First-principles data

* bare Ir(111) slab, Cl atom (bonded to Ge) of intact adsorbed GeCl4, coverage 0.98 per nm²: r2SCAN ΔSCF on r2SCAN+rVV10 geometries (remark: not checked against measurements; partly dissociated, with a bond stretched by over 18%; at best metastable, as a reacted form is lower) Cl 2p3/2 BE shift, initial-state part (adsorbate-free surface WF added, reference: Cl bonded to Ge in gas-phase GeCl4) -0.27 eV